BaGdO₂ (R3̄m), (101̄1) surface | r²SCAN | specific surface energy 0.64 J/m²
Bi6MoO12 (R-3), (11-20) surface | the study of adsorption in HSE06+D4 (starting from r2SCAN's structures) | HSE06-D4 Ead of H -0.45 eV
Y15MoPt16P16 (Fmm2), no spin | r²SCAN | ΔEf -1.42 eV atom⁻¹
Cu₇O₁₉V₆ (P1̄) | r2SCAN+U | calculated smallest direct gap 1.04 eV
CuAl2-type dichromium boride, (111) surface, no spin | r²SCAN | specific surface energy 3.92 J/m²
O₈Ta₂VZn₂ (C2/c) | HSE | magnetization M 0.00 μB/atom
CaHg₃Sn (Pm3̄m) | r²SCAN | ΔEf -0.32 eV atom⁻¹
GeIn₂Te₄ (I4̄) | r2SCAN+rVV10 | cell volume per atom 36.1 Å³ per atom
Ga₄K₂O₇ (P3̄1m) | r2SCAN+rVV10 | DOS effective mass of electrons mde 0.32 m_0 | hole DOS mass 11.97 m_0 | closest approach in energy of the next band to the lowest conduction band in the vicinity of the CBM 3.16 eV | electron effective mass in the lightest direction 0.31 m_0 | electron effective mass in the heaviest direction 0.37 m_0 | splitting between the spin-up and spin-down conduction band minima 0.00 eV
Ga₂N₄Sr₃ (Pnna) | HSE | magnetization M 0.00 μB/atom
AgLaNi (Pnma), (001) surface, no spin | r²SCAN | specific surface energy 1.09 J/m²
Hg₃Ti₅ (P4/mmm) | r²SCAN | density ρ 9.59 g/cc | formation energy with respect to competing phases 26 meV per atom | crystal binding energy relative to isolated atoms 3.21 eV atom⁻¹ | DOS at the Fermi level 0.78 per eV per atom